Computed values

According to PET-OMat-S (machine-learned potential), CuNi₂InSb (P3m1) has an elastic constant C44 of 44.34 GPa, a Poisson's ratio (Hill average) of 0.322, a longitudinal speed of sound in a polycrystal of 4.480 km/s, a transverse speed of sound in a polycrystal of 2.296 km/s and an elastic Debye temperature of 302.4 K.

According to HSE, TiAu₅ (P6̄2m) has an elastic constant C44 of 29.07 GPa, a Poisson's ratio (Hill average) of 0.382, a longitudinal speed of sound in a polycrystal of 3.520 km/s, a transverse speed of sound in a polycrystal of 1.537 km/s and an elastic Debye temperature of 200.5 K.

At the PET-OMAD-S (machine-learned potential) level, TaW₂Mo₅ (I4/mmm) shows an elastic constant C44 of 84.32 GPa, a Poisson's ratio (Hill average) of 0.333, a longitudinal speed of sound in a polycrystal of 5.340 km/s, a transverse speed of sound in a polycrystal of 2.674 km/s and an elastic Debye temperature of 357.0 K.

According to PET-MAD-S 1.6 (machine-learned potential), ordered Mg₀.₂Cd₀.₈Se (R3m) has an elastic constant C44 of 13.99 GPa, a Poisson's ratio (Hill average) of 0.350, a longitudinal speed of sound in a polycrystal of 3.695 km/s, a transverse speed of sound in a polycrystal of 1.773 km/s and an elastic Debye temperature of 194.7 K.

At the SevenNet-0 (machine-learned potential) level, SrNi₂B₂N (I4/mmm) shows an elastic constant C44 of 45.31 GPa, a Poisson's ratio (Hill average) of 0.371, a longitudinal speed of sound in a polycrystal of 6.325 km/s, a transverse speed of sound in a polycrystal of 2.868 km/s and an elastic Debye temperature of 426.2 K.

At the SevenNet-l3i5 (machine-learned potential) level, IrGaO₄ (I4₁md) shows an elastic constant C44 of 91.65 GPa, a Poisson's ratio (Hill average) of 0.330, a longitudinal speed of sound in a polycrystal of 6.181 km/s, a transverse speed of sound in a polycrystal of 3.111 km/s and an elastic Debye temperature of 470.9 K.

At the PET-OMat-S (machine-learned potential) level, Hf₄InGeN₂ (P6̄m2) shows an elastic constant C44 of 98.09 GPa, a Poisson's ratio (Hill average) of 0.275, a longitudinal speed of sound in a polycrystal of 4.654 km/s, a transverse speed of sound in a polycrystal of 2.592 km/s and an elastic Debye temperature of 339.9 K.

At the PET-OMAD-S (machine-learned potential) level, Ca₄PbTe₅ (I4/mmm) shows an elastic constant C44 of 15.57 GPa, a Poisson's ratio (Hill average) of 0.253, a longitudinal speed of sound in a polycrystal of 3.711 km/s, a transverse speed of sound in a polycrystal of 2.134 km/s and an elastic Debye temperature of 222.9 K.